DFT-PBEsol run on hexagonal Sb3Se3O (P6_3/m, hexagonal) finished: formation energy per atom = -0.43 eV/atom
MACE-MPA-0 (machine-learned potential) run on CoIr2Ni3GeSi5 (Pmm2) finished: formation energy per atom = -0.39 eV/atom